First-principles data

r²SCAN+rVV10 gives a single Cu adatom on Ag(111) under 1.5% of biaxial compression a minimum adatom–Ag distance in the ground-state adsorption geometry of 2.52 Å, a height above the topmost atom of the clean surface at the most stable adsorption site of 1.88 Å, a Bader charge at the most stable site of 0.06 e, an absolute Hirshfeld spin moment of the adatom at its most stable site of 0.00 μB and a hcp−fcc hollow-site energy difference of 0.008 eV.